## hydroxyl-covered (-111) face of monoclinic-phase HfO2 with 2.3 singly coordinated and 2.3 bridging OH species per nm², reaction MoO2Cl2 → MoO2Cl* + Cl* at a full inhibitor layer of (dimethylamino)trimethylsilane (bound by SiMe3(NMe2) + H* → SiC3H9* + C2H7N; 3.1 per nm²), 1.31 nm² periodic slab, gas held at 10 Pa
transition-state theory on r2SCAN+rVV10 results
remark: not checked against measurements; from a constrained structure, not a true saddle; in the adsorbed product the ligand only bridges to the surface; the top may be a constrained point on the way into the layer; the top of the way in, as none of the reaction's own was located; with estimated vibrations
log10 of the reverse rate constant in s⁻¹ (400 °C): 4.3